DFT results

HSEsol+SOC run on Sn4S3SeTe4 [P3m1] finished: calculated band gap = 0.00 eV
DD-RSH-CAM run on Gd2Si2O7 [C2/m], +1.5% biaxial strain in the (100) plane, other dimensions held finished: magnetic moment per atom = 1.27 Bohr magnetons per atom
HSE06 run on CaSrGaSi [Amm2] finished: calculated band gap = 0.00 eV
HSE06+BSE run on wurtzite H4NF finished: lowest direct exciton binding energy = 2.092 eV, E_opt (first bright exciton) = 6.119 eV, BSE refractive index at 589 nm = 1.393 [experiment: refractive index 1.315 (solid, at 589 nm, hexagonal)]